Q: What does r²SCAN+rVV10 give for a loss peak (mostly the symmetric Si-H stretch of SiH2 bonded to two Ge) in the infrared difference spectrum (after less before, reacting groups only, field normal to the surface, 20 cm-1 line width) of the step SiH2* → SiH* + H* (bridging neighbouring atoms of two dimers in one row (Ge and Ge)) on otherwise clean Si(001)-2×1 (2.4 nm² cell) (remark: the product may have lower forms)?
A: The harmonic normal-mode frequency is 2158 cm-1.

Q: What does r²SCAN+rVV10 on rev-vdW-DF2 geometries give for an ordered monolayer of the aminosilane C16H34F3NSi (O-H* + R-SiMe2(NMe2) → O-SiMe2R* + HNMe2, R = 12,12,12-trifluorododecyl) on hydroxyl-terminated α-Al$_2$O$_3$(0001) (bridging OH, 15.3 nm⁻²) (remark: this kind of calculation missed its lab check)?
A: The packing density with the lowest energy per molecule among 2.04, 2.56 and 3.41 is 2.04 molecules/nm².

Task: estimate the r²SCAN result for an extra magnesium atom in a borosilicate glass with four B to 15 Si atoms (charge +2, Fermi level at mid-gap, mean over cells' lowest sites) (remark: not checked against measurements; the glass is a bond-switching model).
Answer: solution energy referenced to bulk Mg 0.20 eV and solution energy referenced to the isolated Mg atom -1.51 eV

Q: What does GGA-PBEsol give for the band of the symmetric Si-C stretch of CH3 bonded to Si (mixed with the symmetric Si-O stretch of O bonded to two Si; one mode per cell) at the reacting site after the step O-H* + SiMe3(NMe2) → O-SiMe3* + HNMe2 on alpha-quartz SiO$_2$(10$\bar{1}$0) carrying 7.6 vicinal silanols per square nanometre (1.3 nm² cell) (remark: the product may have lower forms)?
A: The average length of the stretching bonds is 1.860 Å.

Q: What does r²SCAN+rVV10//rev-vdW-DF2 give for TaI$_5$ adsorbed on I-precovered (5.7 nm⁻²) Al-terminated Al$_3$Ta(110) (1.4 nm² cell) (remark: the same calculation in rev-vdW-DF2 missed its lab check on clean surfaces; an adsorbed state may be short-lived; it binds differently on the clean surface)?
A: The coverage-induced change in adsorption energy from the clean surface (positive if weaker) is 2.14 eV.

Q: What does r²SCAN on HSE06 geometries give for a Rh-for-Hf substitution in HfO$_4$Zr (space group No. 7) (polar orthorhombic phase, Hf and Zr in alternate (001) planes, charge -2, spin 1/2, about C1 symmetry, nucleus: O with 2 Zr at 2.14 to 2.22 Å, 1 Rh at 2.15 Å and 1 Hf at 2.22 Å, 2.15 Å from the atom with the most spin) (remark: in a test radical the isotropic part was over 25% off the all-electron value)?
A: The ¹⁷O isotropic hyperfine coupling constant is -8.63 MHz and the ¹⁷O dipolar hyperfine coupling T (A∥ = a$_{iso}$ + 2T) is -0.97 MHz.

Q: What does RPBE on rescaled r²SCAN geometries give for a pair of Ti atoms, each substituting for Rh, in Rh (space group No. 225) (108-site supercell, 4.67 Å apart, on lattice sites 4.66 Å apart, sharing 2 host neighbours) (remark: the same calculation in r2SCAN missed its lab check on indium's pairs in Cu and Ag; the interaction reaches far, so further shells and periodic images may matter)?
A: The binding energy (positive for attraction) is -0.079 eV.

Q: What does r²SCAN+rVV10//rev-vdW-DF2 give for Al(acac)I2(a) → AlI$_2$(a) + acac(a) on Al-terminated Ni$_2$Al$_3$(10$\bar{1}$1) (acac: acetylacetonate) (remark: this method puts whole depositions too far uphill)?
A: The reaction energy with each species adsorbed separately is 0.28 eV.

Task: estimate the PBEsol on HSE06 geometries result for Tc on Hf's site in monoclinic HfO2 (space group P21/c) (charge +2, spin 1/2, about C1 symmetry, nucleus: O with 1 Tc at 2.00 Å and 3 Hf at 2.22 to 2.38 Å, 2.0 Å from the atom with the most spin).
Answer: ¹⁷O isotropic hyperfine coupling constant -1.17 MHz, ¹⁷O dipolar hyperfine coupling T (A∥ = a$_{iso}$ + 2T) -9.68 MHz, ¹⁷O quadrupolar coupling constant C$_Q$ -4.63 MHz and atomic spin population (Voronoi partitioning) 0.054 electrons

Task: estimate the r²SCAN on HSE06 geometries result for the Ge–N complex (Ge$_{Y}$–N$_{O}$) in cubic O$_3$Y$_2$ (charge +3, spin 1/2, on the Y site with 6 O at a mean 2.28 Å, about C1 symmetry, nucleus: O with 1 Ge at 1.93 Å and 3 Y at 2.35 to 2.40 Å, 2.93 Å from the atom with the most spin).
Answer: ¹⁷O quadrupolar coupling constant C$_Q$ -4.68 MHz and atomic spin population (Voronoi partitioning) 0.015 electrons

Q: What does HSE06 on r²SCAN geometries give for an O atom (bonded to 3 Ga; 2.21 Å from the defect) at an O vacancy with one H 3.7 Å away (charge -1; as H on metal; the missing O was bonded to 1 In, 1 Ga and 2 Zn; the metals nearest to the vacant site are Ga at 1.2 Å, Ga at 1.7 Å, Ga at 2.8 Å, Zn at 3.0 Å and In at 3.3 Å) in amorphous phase of InGaZnO$_4$ (3 K/ps quench) (remark: such values missed their lab check; a learned potential made the glass; it may ionize in a larger cell; metals trap two of the electrons, and in HSE06 such forms are almost never as stable as charge +1)?
A: The ¹⁷O C_Q is 6.02 MHz.

Task: estimate the RPBE-D3//r²SCAN+rVV10 result for MgCp2 adsorbed on GaN(0001), with NH2 on three in four of the top Ga atoms and NH3 on the rest (coverage 0.95 per nm², intact) (remark: not checked against measurements; the slab has an unscreened polarization field).
Answer: adsorption energy, defined as E(adsorbate/surface) − E(surface) − E(free adsorbate) -0.50 eV